1. CuPSe [Pnma]: r2SCAN mean phonon frequency (Cu) 142 cm-1, mean phonon frequency (P) 281 cm-1, mean phonon frequency (Se) 161 cm-1
2. TbMoB4 [Pbam, orthorhombic]: r2SCAN mean phonon frequency (Tb) 144 cm-1, mean phonon frequency (Mo) 248 cm-1, mean phonon frequency (B) 606 cm-1